Calculated properties

* low-density a-InGaZnO<sub>4</sub> (ρ = 4.75 g/cm³), In atom (neighbours O at 1.99, 2.05, 2.09 and 2.11 Å; nearest metal In at 3.21 Å; 3.85 Å from the defect) at interstitial H (charge +1; as a hydroxyl; nearest metals Ga at 2.4 Å, In at 2.7 Å, Ga at 3.3 Å, Zn at 3.5 Å and Ga at 3.7 Å): HSE06 ΔSCF on r2SCAN geometries (remark: not checked against measurements; a learned potential made the glass; without the cell's charged background, about 0.2 eV higher per unit of positive charge) In 3d XPS binding energy shift vs. the mean over In atoms in the defect-free film 0.22 eV
* amorphous In-Ga-Zn oxide (In:Ga:Zn = 2:1:1), metal with a share of the trapped electrons at interstitial H (charge -1; with two electrons trapped on metals): LAK ΔSCF on r2SCAN geometries (remark: not checked against measurements; a learned potential made the glass; without the cell's charged background, about 0.2 eV higher per unit of positive charge; most sites may ionize in a larger cell; some sites aren't minima in HSE06; most sites include a lasting rearrangement of the glass; most sites are probably less stable than at charge +1) mean In 3d core-level binding-energy shift over 36 In sites (relative to the In mean in the defect-free film) -0.37 eV, minimum In 3d core-level shift (CLS) across 36 In sites, referenced to the mean In binding energy in the defect-free film -1.00 eV, In 3d core-level shift (CLS) from the mean In 3d BE of the defect-free film, maximum across the 36 sites that are In 0.22 eV, In 3d XPS binding-energy shift from the element's average in the defect-free film (mean over the 9 sites 3-fold coordinated by O) -0.31 eV, In 3d XPS binding-energy shift from the element's average in the defect-free film (mean over the 20 sites 4-fold coordinated by O) -0.36 eV, In 3d XPS binding-energy shift from the element's average in the defect-free film (mean over the 7 sites 5-fold coordinated by O) -0.49 eV
* amorphous In2O3, In atom (with a share of the trapped electrons; neighbours O at 2.18, 2.25, 2.25 and 2.26 Å; nearest metal In at 3.08 Å; 1.91 Å from the defect) at an O vacancy holding one H (charge -1; as H on metal; the missing O was bonded to 3 In; nearest metals In at 1.8 Å, In at 1.9 Å, In at 2.2 Å, In at 3.5 Å and In at 3.5 Å): LAK ΔSCF on r2SCAN geometries (remark: not checked against measurements; a learned potential made the glass; it may ionize in a larger cell; metals trap two of the electrons, and in HSE06 such forms are almost never as stable as charge +1; without the cell's charged background, about 0.2 eV higher per unit of positive charge) In 3d XPS binding energy shift vs. the mean over In atoms in the defect-free film -0.49 eV
* amorphous indium gallium zinc oxide with an atomic ratio of In:Ga:Zn = 5:1:6, In atom (with a share of the trapped electrons; neighbours O at 2.08, 2.16 and 2.19 Å; H at 2.24 Å; nearest metal Zn at 2.56 Å; 1.97 Å from the defect) at an O vacancy holding one H (charge -1; as H on metal; the missing O was bonded to 2 In and 2 Zn; nearest metals Zn at 1.8 Å, In at 2.0 Å, Zn at 2.3 Å, In at 2.7 Å and In at 3.7 Å): LAK ΔSCF on r2SCAN geometries (remark: not checked against measurements; a learned potential made the glass; it may ionize in a larger cell; metals trap two of the electrons, and in HSE06 such forms are almost never as stable as charge +1; without the cell's charged background, about 0.2 eV higher per unit of positive charge) In 3d XPS binding energy shift vs. the mean over In atoms in the defect-free film -0.77 eV